Calculated properties

PBE+D3(BJ) gives an atomically thin sheet of orthorhombic antimony selenide (space group Pnma, no. 62) (3 layers thick) a cleavage energy of 0.55 J/m2.

LDA predicts that an atomically thin sheet of hexagonal boron nitride (space group P-6m2, no. 187) (layer number N = 1) has a cleavage energy of 0.16 J/m2.

PBE+D3(BJ) predicts that an atomically thin sheet of monoclinic HfSn3Se8 (space group P2/m, no. 10) (layer number N = 1) has a cleavage energy of 0.37 J/m2.

PET-OMat-S+D3(BJ) (machine-learned potential) gives an atomically thin sheet of monoclinic ordered Sb2Se1.5Te1.5 (space group Pm, no. 6) (2 layers thick) a cleavage energy of 0.53 J/m2.